DFT (LDA) run on Ca2TiSnO6 (space group R3) (remark: doubtful: it includes the strain energy of another functional's geometry) finished: energy of mixing ΔE_mix (reference states: CaTiO3 and CaSnO3, both in space group R-3) = 27.11 meV/atom